DFT results

crystal	space group	system	theory	remark	γ_surf [J m-2]
BaSi2	P6/mmm	(10-11) surface, 11.6 Å film	r²SCAN	doubtful: the reference from which the result counts may be unsound	0.4
SrLaAsS	#160	(112̄0) face, 8.6 Å thin film	SCAN	doubtful: it includes the strain energy of another functional's geometry	1.0
RbTiSe2	C2/c	(001) surface, 8.3 Å film	HSE06	-	0.5
USiS	#129	(100) face, 5.6 Å thin film	PBEsol	-	1.8
MgZnSe2	Pna21	(110) surface, 10.7 Å film	optB88-vdW	doubtful: it includes the strain energy of another functional's geometry	0.7
BaMg₂AuSi	#107	(100) face, 4.5 Å thin film	HSE06	doubtful: it includes the strain energy of another functional's geometry	0.8
LaFeIrSi₂	#119	(100) face, 10.2 Å thin film	r²SCAN	doubtful	1.6
TiNb₂CN₂	#139	(110) face, 4.3 Å thin film	rev-vdW-DF2	doubtful: it includes the strain energy of another functional's geometry	1.7